Calculated properties

Q: What does r²SCAN+rVV10 give for a free-standing wurtzite (P6_3mc) AlN(11-20) slab with 12 cation layers (uncovered surfaces) (remark: not checked against measurements)?
A: The mean QTAIM charge of the cations in cation plane 1 from the surface (top and bottom averaged) is 2.35 e, the mean QTAIM charge of the cations in cation plane 2 from the surface (top and bottom averaged) is 2.42 e, the mean QTAIM charge of the cations in cation plane 3 from the surface (top and bottom averaged) is 2.41 e, the mean QTAIM charge of the cations in cation plane 4 from the surface (top and bottom averaged) is 2.42 e, the mean QTAIM charge of the cations in cation plane 5 from the surface (top and bottom averaged) is 2.42 e and the mean QTAIM charge of the cations in cation plane 6 from the surface (top and bottom averaged) is 2.42 e.

Q: What does PBEsol give for the stack of bottom (110) BCC Mo, 2 monolayers of (0001) HCP Ru and top (110) BCC Mo (layers given from bottom to top, coincidence supercell of 14:15:14 surface cells, strain ≤ 1.8%, close-packed directions rotated by 11° then 11° from one crystal to the next) (remark: the same calculation in r2SCAN missed its lab check; an idealized interface; a layer is distorted or partly rebuilt)?
A: The adhesion energy of the Ru/upper Mo interface is 5.69 J/m2.

Q: What does HSE06-D3(BJ)//r²SCAN+rVV10 give for the reaction Ga* + 3 F* + 2 NH3(g) → Ga vacancy + GaF3(NH3)2(g) at a top Ga atom (originally bonded to 5 F) on 5-coordinated surface site of GaF3 (01-12) (cell area 2.01 nm²) (remark: not checked against measurements)?
A: The overall reaction energy, normalised to the number of atoms removed is 1.66 eV.

Task: estimate the ωB97M-V//ωB97X-D3(BJ) result for the gas-phase ion-pair formation e⁻ + CHF2Cl → CHF2⁺ + Cl⁻ + e⁻ (remark: not checked against measurements).
Answer: thermochemical threshold E_th(0 K) 8.72 eV